the gas-phase dissociative electron attachment e⁻ + InH2(OH2) → InH(OH2)⁻ (as loosely held pieces) + H by ωB97M-V//ωB97X-D3(BJ) (remark: not checked against measurements) -> 0 K thermochemical threshold energy 1.14 eV
gas-phase dissociative electron attachment e⁻ + OsMe4 → OsMe3⁻ + CH3 by B2GP-PLYP-D3(BJ)//ωB97X-D3(BJ) (remark: not checked against measurements) -> 0 K thermochemical threshold energy 2.12 eV
gas-phase ion-pair formation e⁻ + Co(NMe2) → Co⁺ + NMe2⁻ + e⁻ by PBE0-D3(BJ)//ωB97X-D3(BJ) (remark: not checked against measurements; a ground state's spin is unsure; an electronic state is unsure) -> 0 K thermochemical threshold energy 9.41 eV
gas-phase electron-impact dissociative ionization HfOI + e⁻ → O⁺ + HfI + 2e⁻ by CCSD(T)//ωB97X-D3(BJ) (remark: not checked against measurements) -> 0 K thermochemical threshold energy 21.11 eV
gas-phase ion-pair formation e⁻ + SiHMeCl2 → SiMeCl2⁺ + H⁻ + e⁻ by ωB97M-V//ωB97X-D3(BJ) (remark: not checked against measurements) -> 0 K thermochemical threshold energy 10.33 eV
the gas-phase dissociative electron attachment e⁻ + Y(SiH3)Cl2 → YCl2⁻ + SiH3 by B2GP-PLYP-D3(BJ)//ωB97X-D3(BJ) (remark: not checked against measurements) -> 0 K thermochemical threshold energy 0.86 eV
dipolar dissociation (DD) channel e⁻ + CoF(NH2) → F⁻ + [Co(NH2)]⁺ + e⁻ (gas phase) by ωB97M-V//ωB97X-D3(BJ) (remark: not checked against measurements) -> 0 K thermochemical threshold energy 9.30 eV
As⁻ formation from gaseous As(SiH3) by electron attachment with loss of neutral SiH3 by B2GP-PLYP-D3(BJ)//ωB97X-D3(BJ) (remark: not checked against measurements) -> 0 K thermochemical threshold energy 1.69 eV
gas-phase DEA channel YCl3(CO) + e⁻ → YCl3⁻ + CO by ωB97M-V//ωB97X-D3(BJ) (remark: not checked against measurements) -> 0 K thermochemical threshold energy -0.87 eV
reaction WF2Cl3(g) + e⁻ → WFCl3⁺(g) + F(g) + 2e⁻ by ωB97M-V//ωB97X-D3(BJ) (remark: not checked against measurements) -> 0 K thermochemical threshold energy 12.83 eV
gas-phase dissociative ionization e⁻ + SiCpH → SiCp + H⁺ + 2 e⁻ by r2SCAN-D4//ωB97X-D3(BJ) (remark: not checked against measurements) -> 0 K thermochemical threshold energy 16.57 eV
gas-phase electron-impact dissociative ionization TaCl3I + e⁻ → I⁺ + TaCl3 + 2e⁻ by PBE0-D3(BJ)//ωB97X-D3(BJ) (remark: not checked against measurements; includes a large, rough spin-orbit shift; a ground state's spin is unsure) -> 0 K thermochemical threshold energy 13.39 eV
gas-phase dissociative ionization e⁻ + GaMe2F → GaMe2 + F⁺ + 2 e⁻ by ωB97M-V//ωB97X-D3(BJ) (remark: not checked against measurements) -> 0 K thermochemical threshold energy 23.24 eV
gas-phase dissociative electron attachment e⁻ + HfMeCl2 → HfCl2 + CH3⁻ by B2GP-PLYP-D3(BJ)//ωB97X-D3(BJ) (remark: not checked against measurements; spin-contaminated) -> 0 K thermochemical threshold energy 3.16 eV
gas-phase dissociative ionization e⁻ + TiCp(OH)2 → TiCp(OH)⁺ + OH + 2 e⁻ by r2SCAN-D4//ωB97X-D3(BJ) (remark: not checked against measurements) -> 0 K thermochemical threshold energy 11.00 eV
Si⁻ formation from gaseous Si(NH2) by electron attachment with loss of neutral NH2 by B2GP-PLYP-D3(BJ)//ωB97X-D3(BJ) (remark: not checked against measurements) -> 0 K thermochemical threshold energy 3.09 eV